Calculated properties

| Compound | Case | Method | Remark | Si 2p3/2 CLS relative to Si coordinated to 4 Cl in an isolated SiCl4 molecule [eV] |
|---|---|---|---|---|
| clean AlN(10-10) | Si atom (in Cl3Si; bonded to 3 Cl, and to N of the surface) of reacted SiCl4 (split into Cl3Si (on Al and N) and Cl (on Al)), adsorbed at a surface density of 1.08 × 10¹⁴ per cm² | PBEsol ΔSCF on r²SCAN+rVV10 geometries | not checked against measurements; other products may be lower | -1.90 |